DFT results

amorphous HfO$_{2}$ with 6.7 OH groups/nm², surface O atom (bonded to Hf, and to Hf of the adsorbate; 0.1 Å below the adsorbate-free surface's top heavy atom) beside the adsorbed product of the step O-H* + O-Hf(C5H5)(NMe2)2* → (O)2Hf(C5H5)(NMe2)* + HNMe2 (earlier: HfCp(NMe2)3 binds at O-H and loses NMe2 as HNMe2), at a coverage of 0.84/nm² / r2SCAN+rVV10 (remark: one small patch, and a learned potential made the glass; the product may have lower forms) / internuclear distance of the oxygen-hafnium bond 2.01 Å / bond length between surface O and adsorbate Hf 1.92 Å